Q: What does PBEsol give for an C atom in an interstitial site of the asymmetric 86° (8 $\bar{9}$ 1 5)/(4 $\bar{3}$ $\bar{1}$ $\bar{1}$5) GB in hcp Ru (number 71 of 84 candidate sites, most stable first, ranked by a machine-learned force field, solute areal density 0.97 nm⁻²) (remark: not checked against measurements)?
A: The E$_{seg}$ relative to the most stable site in bulk Ru (negative if bound) is -0.19 eV.